Calculated properties

| Formula | Method | Remark | Electron Schottky barrier [eV] | Hole Schottky barrier [eV] |
|---|---|---|---|---|
| copper zinc germanium selenide (101) contacted by dicobalt silicide (100) | r²SCAN+rVV10 with HSE06 band edges | this method failed a lab check: a barrier's change between two metals on one substrate | 0.12 | 0.68 |